Computed values

RPBE run on •Ge≡Ge3 defect near the GeO₂/Ge(001) interface, 1.5 Å into the Ge from interface 2, total charge 0, reaction: Ge-H + HF → Ge-F + H2 (remark: one path at one site in one model; not checked against measurements) finished: transition-state energy ETS referenced to the isolated neutral passivated dangling bond and HF(g) = 1.98 eV, energy of the reaction end point, taking the isolated charge-neutral passivated site plus HF(g) as zero = 0.46 eV, reaction energy at infinite separation of reactants and products = -0.08 eV
r²SCAN run on •Ge≡Ge3 defect near the HfO₂/Ge(001) interface, 0.7 Å into the Ge from interface 2, the lower (001) face of Ge against HfO2, total charge 0, reaction: Ge-H + HF → Ge-F + H2 (remark: one path at one site in one model; an end point may not be fully relaxed; more than one step, with one saddle converged; HSE06 and r2SCAN have different tops; not checked against measurements) finished: transition-state energy ETS referenced to the isolated neutral passivated dangling bond and HF(g) = 0.59 eV